Calculated properties

gas-phase reaction Ir(C5Me5)(chd) → Ir(C5Me5) + chd, chd: 1,3-cyclohexadiene
functional: a collision-limit estimate on ωB97M(2)//PBE0-D3(BJ)
remark: not checked against measurements
log10 of the upper-bound first-order rate constant (s⁻¹) in the high-pressure limit at 200 °C: -32.7
log10 of the upper-bound first-order rate constant (s⁻¹) in the high-pressure limit at 300 °C: -23.3
log10 of the upper-bound first-order rate constant (s⁻¹) in the high-pressure limit at 400 °C: -16.7

Si₄O₅N₂/Si(001), added P atom (bonded to 3 Si at 2.24 to 2.30 Å; 0.9 Å into the Si from the interface) at a Si dangling bond (backed by three Si, a model of the Pb1 centre) with P in place of the Si (charge 0; 0.9 Å into the Si from the interface) in a stack
functional: hybrid DFT (HSE06)
remark: one small model of the interface
net charge on P from ground-state IAO population analysis: -0.28 e

H penetration into Rh(100), weakest-bound atom of a 15.5 atoms/nm² H adlayer (9 per supercell), from its preferred adsorption site to its preferred subsurface site in the top 2.15 Å, others still adsorbed
functional: rev-vdW-DF2
remark: not checked against measurements
overall ΔE‡ (no ZPE correction): 0.89 eV
zero-point energy (ZPE) contribution to the activation barrier: -0.01 eV
pre-exponential factor k_0 of the rate coefficient at 300 °C: 8.5e+12 s⁻¹

amorphous InGaZnO4, O atom (bonded to 2 Ga and 2 Zn; 3.35 Å from the defect) at an O vacancy with one H 2.7 Å away (charge -1; as H on metal; the missing O was bonded to 1 In and 3 Zn; the metals nearest to the vacant site are In at 1.4 Å, Zn at 2.2 Å, Zn at 2.4 Å, Zn at 3.0 Å and In at 3.2 Å)
functional: DFT (r2SCAN)
remark: not checked against measurements; a learned potential made the glass; metals trap two of the electrons, and in HSE06 such forms are almost never as stable as charge +1; includes a lasting rearrangement of the glass; without the cell's charged background, about 0.2 eV higher per unit of positive charge; with the core hole its sign may differ
initial-state O 1s core-level binding energy shift relative to the O average in the defect-free film: -0.13 eV
initial-state ΔBE(O 1s) vs. the same atom without the defect: -0.20 eV

B1 MgO, Ga–Ga defect pair (Ga_Mg–Ga_Mg), charge -1, spin 1/2, about C2h symmetry, nucleus: O with 5 Mg at 2.07 to 2.14 Å and 1 Ga at 2.16 Å, 2.16 Å from the atom with the most spin, mean of 2 alike
functional: r2SCAN on HSE06 geometries
remark: this charge is never the stable one; in a test radical the isotropic part was over 25% off the all-electron value
a_iso(¹⁷O): -48.5 MHz
anisotropic ¹⁷O hyperfine coupling constant b (A∥ = a + 2b): -5.89 MHz

(100) ScF₃ at the fivefold site, reaction Sc(tfac)2* + F* + Htfac(g) → Sc(tfac)3* + HF(g) (tfac = trifluoroacetylacetonate) at a top Sc atom (originally bonded to 5 F), cell area 1.62 nm²
functional: rev-vdW-DF2//r2SCAN+rVV10
remark: not checked against measurements; a state may be metastable; crowded by its periodic images; includes a rearrangement of the surface
ΔE of ligand uptake: 1.59 eV

additional O atom in a-NbN, not ZPE-corrected, mean across cells
functional: DFT (r2SCAN)
remark: not checked against measurements; a most stable site has a host atom moved to another place, and a lower one may have been missed; a cell of the glass isn't fully settled; a learned potential made the glass
solution energy per atom at the most stable site relative to triplet O₂ gas: -4.21 eV

clean RuAl(110), surface Ru atom (bonded to H, 6 Al and 4 Ru, and to C and Ru of the adsorbate; 0.2 Å above the adsorbate-free surface's top heavy atom) beside intact adsorbed (2,4-dimethylpentadienyl)(ethylcyclopentadienyl)ruthenium, adsorption density 1.00 nm⁻²
functional: r2SCAN ΔSCF on r2SCAN+rVV10 geometries
remark: its lab check passed, but had no case like this; partly dissociated, with a bond stretched by over 18%
Ru 3d5/2 CLS relative to the substrate component: 0.47 eV
ΔBE_initial(Ru 3d5/2) vs. substrate peak: 0.51 eV
final-state term of ΔE_B(Ru 3d5/2) relative to the substrate peak: -0.04 eV

Mn_i in a-SiCN:H ([H] = 39 at.%), E_F = (E_VBM + E_CBM)/2
functional: r2SCAN+rVV10 on r2SCAN geometries
remark: not checked against measurements; the glass is a bond-switching model; no lower charge was tried
most stable charge state: 0.00 e

wurtzite-type AlN with yttrium substituted on 8.33% of the cation sites, ε = +3% (biaxial), (0001) film, Al₄₄Y₄N₄₈ SQS supercell, collective wurtzite-to-wurtzite inversion via the layered-hexagonal geometry
functional: DFT (r2SCAN)
remark: not checked against measurements
polarization switching barrier: 215.6 meV per formula unit
energy of the switched state relative to the initial state, with the dopant sites unchanged: 0.5 meV per formula unit

Pd at the coincidence-site-lattice interface Ru(0001)/bcc Ta(110), interfacial solute density of one atom per 0.76 nm², 6:5 surface cells in coincidence at 19.5°, tantalum layer strained by 0.2% and -1.8%
functional: DFT (PBEsol)
remark: not checked against measurements; an idealized interface, with no sites tried inside the Ta
energy change on moving the solute from a substitutional site in bulk Ru to the most stable segregation site: -0.50 eV

clean (111) surface of aluminum, surface Al atom (bonded to 7 Al, and to C of the adsorbate; 0.2 Å above the adsorbate-free surface's top heavy atom) beside intact adsorbed CO2, adsorption density 0.91 nm⁻²
functional: RPBE ΔSCF on r2SCAN+rVV10 geometries
remark: its lab check passed, but had no case like this; at best metastable, as a reacted form is lower
BE(Al 2p3/2) relative to the Fermi edge with single-line experimental calibration: 72.67 eV
Al 2p3/2 CLS relative to the substrate component: 0.02 eV

V_Ga near the interface of SiO₂ on the polar faces of Al₀.₂₅Ga₀.₇₅N, 3.2 Å deep in Al₀.₂₅Ga₀.₇₅N, measured from interface 1 (metal-polar (0001) face of Al₀.₂₅Ga₀.₇₅N against SiO₂), 4 N neighbours
functional: TASK
remark: one site in one model; a broken-symmetry spin state; the same calculation in HSE06 missed its lab check
effective correlation energy U_eff at charge state 0: 0.71 eV

monoclinic HfO2 (space group P21/c), N on O's site next to Ti on Hf's site, charge +2, spin 1/2, on the O site with 3 Hf at a mean 2.08 Å, about C1 symmetry, nucleus: O with 3 Hf at 2.04 to 2.12 Å, 2.8 Å from the atom with the most spin
functional: hybrid DFT (HSE06)
spin-up minus spin-down p occupation in the atom's PAW sphere: 0.014 electrons

(111) surface of germanium with every outermost atom terminated by a single bromine atom, etch step (*Ge)2GeBr2 → the surface without it + GeBr2(g) (GeBr2 leaving; once the site has reacted with 1 HBr), in-plane cell area of 1.25 nm²
functional: RPBE//r2SCAN+rVV10
remark: r2SCAN+rVV10 missed its lab check on barriers; includes the relief of any strain from the step before; includes the strain of a crowded layer
activation energy E_a: -0.36 eV
activation energy of the reverse reaction starting from the adsorbed products: 1.43 eV
overall energy barrier (largest increase from any state to a subsequent one, including desorption): 0.00 eV

gallium-doped InAs (F-43m) with a dopant concentration of 2.8×10²⁰ atoms/cm³ (1.56% of the indium replaced), periodic impurity array (q = 0), undoped r2SCAN+rVV10 latt. params., w/o SOC
functional: TASK on r2SCAN geometries
remark: not checked against measurements
conduction electron group velocity as a fraction of the undoped band's at the filling level for one electron per dopant atom, corrected for folding by the dopant superlattice: 1
Bloch spectral weight of the unfolded CB where E_F would lie if each dopant donated one electron: 99 %
Ga character of the conduction band at the Fermi level corresponding to one electron per dopant: 1.9 %
contribution of the replaced host atom to the conduction band before doping, at the Fermi level for one electron per dopant: 0.9 %

MoCl₅ on the (321) surface of molybdenum precovered with 16.2 boron atoms per nm², A = 1.11 nm²
functional: RPBE//rev-vdW-DF2
remark: the same calculation in rev-vdW-DF2 missed its lab check on clean surfaces; it may split as it lands; an adsorbed state may be short-lived; the search may have missed a lower arrangement of the layer; the clean surface was searched harder than the layer
change in adsorbate binding energy from the clean surface (positive = weakened, negative = strengthened): 2.75 eV

unsupported 6-cation-layer (100) slab cleaved from ferroelectric o-ZrO₂ (Pca21), polar axis [001], bare (1×2) slab, 2 In on Zr sites and 1 oxygen vacancy per 51 Å², dopants in the topmost cation layer
functional: r2SCAN+rVV10
remark: not checked against measurements; the doped film is only metastable
⟨ECoN⟩ of In: 4.25
mean In–ligand bond length: 2.067 Å
mean In Bader charge: 1.88 e
smallest indium–indium spacing: 3.63 Å
shortest In–V_O distance: 2.48 Å
avg. bond-vector change (far from dopants): 0.01 Å

orthorhombic MoN (space group Pnma, #62), vacancy-assisted Na migration, substituting for Mo, with an Mo vacancy partner, cell setting b < c < a
functional: PBEsol on r2SCAN geometries
remark: not checked against measurements; the perfect host can distort, which makes this less sure; a structure wasn't relaxed in its final electronic state; activation energies built on it missed their lab check
migration energy along [010]: 2.94 eV
in-plane (100) migration barrier, upper bound: 3.27 eV
upper-bound activation energy for migration in three dimensions: 3.64 eV
highest saddle-point energy for solute jumps, relative to the most stable solute–vacancy pair: 1.27 eV

h-BN (space group P63/mmc), Be on B's site next to Si on B's site, at the measured lattice, charge +1, spin 1/2, about C1 symmetry, nucleus: N with 3 B at 1.42 to 1.45 Å, 2.45 Å from the atom with the most spin
functional: PBEsol on HSE06 geometries
¹⁴N isotropic hyperfine coupling constant: 0.58 MHz
axial part b of the ¹⁴N hyperfine interaction (A∥ = a_iso + 2b): 1.78 MHz
¹⁴N nuclear quadrupole coupling constant: -0.63 MHz
∫(ρ↑ − ρ↓) dV over the atom's Voronoi cell: 0.035 electrons

SiO₂ on strain-relaxed Si₀.₅Ge₀.₅(001), Ge atom (bonded to 2 Si at 2.45 to 2.46 Å and 1 Ge at 2.53 Å; 0.0 Å from the defect's centre; 0.7 Å into the Si0.5Ge0.5 from the interface) at a Ge dangling bond (backed by two Si and one Ge) (charge -1; 0.7 Å into the Si0.5Ge0.5 from the interface) in a stack
functional: HSE06 ΔSCF
remark: atoms' shifts narrowly missed their lab check; one small model of the interface; the alloy is an ordered stand-in
Ge 2p core-level shift relative to the same atom in the defect-free structure: -1.46 eV

a-Si₃N₄ (NH₂ areal density = 4.3 nm⁻², NH areal density = 4.3 nm⁻²), etch step (*N)2SiF2 + HF(g) → (*N)SiF3 + *NH (HF breaking the Si-N back bond; once the site has reacted with 1 HF), fourfold-coordinated Si, initially 1.59/1.61 Å from its F neighbors and 1.73/1.75 Å from its N neighbors, 1.73 Å bond dissociates, 1.16 nm² simulation cell
functional: HSE06-D3(BJ)//r2SCAN+rVV10 with a CCSD(T) cluster correction
remark: not checked against measurements; a proton is already shared or passed in the adsorbed state; one patch of a glass that a learned potential made; one site of one small amorphous model; the surface is metastable, as it has a lower form
ΔE_ads prior to reaction (< 0 when bound): -0.49 eV

monoclinic ZrO2 (space group P21/c), Sr on Zr's site next to a vacancy of O, charge +1, spin 1/2, on the O site with 3 Zr at a mean 2.09 Å, about C1 symmetry, nucleus: O with 3 Zr at 2.04 to 2.11 Å, 2.7 Å from the atom with the most spin
functional: hybrid DFT (HSE06)
remark: this charge is never the stable one
¹⁷O HFC principal value A_ii (lowest in magnitude): -0.48 MHz
¹⁷O principal hyperfine coupling constant (middle by magnitude): -0.52 MHz
principal component of A(¹⁷O) with the largest absolute value: -11.6 MHz
A_iso^core(¹⁷O): 2.84 MHz

amorphous Ga-Zn oxide (Ga:Zn = 1:2), O atom (bonded to 1 Ga and 3 Zn; 3.41 Å from the defect) at an O vacancy (charge 0; the missing O was bonded to 2 Ga and 1 Zn; nearest metals Zn at 1.5 Å, Ga at 1.9 Å, Ga at 2.4 Å, Ga at 2.9 Å and Zn at 3.2 Å)
functional: HSE06 on r2SCAN geometries
remark: such values missed their lab check; a learned potential made the glass; includes a lasting rearrangement of the glass
¹⁷O quadrupole coupling C_Q (eQV_zz/h): 3.69 MHz

Zn and Zr co-doped wurtzite AlN (8.33% and 8.33% of cation sites, respectively), ε = 0% (biaxial), (0001) film, Al₄₀Zn₄Zr₄N₄₈ SQS supercell, collective wurtzite-to-wurtzite inversion via the layered-hexagonal geometry
functional: DFT (LDA)
remark: the same calculation in r2SCAN+rVV10 missed its lab check; real films switch at far lower fields
forward intrinsic coercive field (maximum-slope estimate from the switching path): 29.1 MV/cm
intrinsic switching field from the maximum slope of the energy path, backward: 29.4 MV/cm

abstraction SnCl₂(g) + CH₃(g) → SnCl(g) + CH₃Cl(g)
functional: ωB97X-D3(BJ)
298 K reaction entropy at 1 bar: -12.6 J/(mol K)
reaction zero-point energy change ΔE_ZPE: 19.0 kJ mol⁻¹

c-BAs, substitutional vanadium impurity at the B site
functional: hybrid DFT (HSE06)
remark: less sure for a partly filled d or f shell; this method missed its lab check
(0/+1) donor level above the valence band: 0.30 eV
donor ionization energy (0/+1): 1.53 eV
acceptor ionization energy (-1/0): 0.92 eV
(-1/0) acceptor level below the conduction band: 0.91 eV

bare W(110) slab, one impact of a neutral 50 eV Ar atom, incidence angle 30° from the surface normal, impact parameters 1.73 and 0.96 Å to two top-layer W atoms, slab at 0 K, at peak force on the projectile
functional: r2SCAN molecular dynamics
remark: one trajectory, not a mean
projectile force F_proj: 85.5 eV/Å
internuclear distance between the projectile and the closest W atom: 1.44 Å
projectile depth below the topmost host atom (negative if above): -0.73 Å
instantaneous projectile kinetic energy: 12.52 eV

single Cr atom adsorbed at the B step edge (triangular microfacet) of Pd(111)
functional: transition-state theory on RPBE with PBEsol's prefactor
remark: the same calculation in r2SCAN+rVV10 missed its lab check on barriers; the adatom is metastable, as it's lower once it enters or rearranges the surface; the slab's magnetism may be an artefact
periphery-diffusion hopping rate per path along the foot of the step at 25 °C: 3.2e+06 s⁻¹
periphery-diffusion hopping rate per path along the foot of the step at 100 °C: 5e+07 s⁻¹
periphery-diffusion hopping rate per path along the foot of the step at 250 °C: 1.1e+09 s⁻¹
periphery-diffusion hopping rate per path along the foot of the step at 400 °C: 6.3e+09 s⁻¹

V_Si near the polar-face nitrided SiO₂–4H-SiC interface, 6.4 Å into the 4H-SiC from interface 2, the C face, (000-1), of 4H-SiC against nitrided SiO2, at a site bonded to 4 C
functional: hybrid DFT (HSE06)
remark: one site in one model; this method missed its lab check
isotropic C-13 HFC of the atom with the most spin, q = -2: 62.6 MHz

HfZrO4 (space group Pc), N on O's site next to Ta on Hf's site, polar orthorhombic phase, Hf and Zr in alternate (001) planes, charge +1, spin 1/2, on the O site with 2 Hf and 1 Zr at a mean 2.11 Å, about C1 symmetry, nucleus: O with 1 Ta at 2.07 Å, 1 Hf at 2.08 Å and 1 Zr at 2.20 Å, 2.64 Å from the atom with the most spin
functional: PBEsol on HSE06 geometries
remark: this charge is never the stable one
a_iso(¹⁷O): -6.12 MHz
anisotropic ¹⁷O hyperfine coupling constant b (A∥ = a + 2b): -8.71 MHz
eQV_zz/h at the ¹⁷O nucleus: 1.38 MHz
∫(ρ↑ − ρ↓) dV over the atom's Voronoi cell: 0.053 electrons

c-Si, F–Bi defect pair (Fᵢ–Bi_Si), energetically preferred configuration in each charge state
functional: hybrid DFT (HSE06)
remark: the pair may not be bound
(0/+2) transition level above the valence band: 0.13 eV
linear pressure coefficient of ε(+2/0) − E_VBM: -20 meV/GPa
pressure dependence of the (+2/0) level depth below E_C, d(E_C − E_T)/dP: 2 meV/GPa